CILa (C2/m) | PET-OMat-S (machine-learned potential) (remark: doubtful: it includes the strain energy of another functional's geometry) | formation energy from the elements -1.01 eV/atom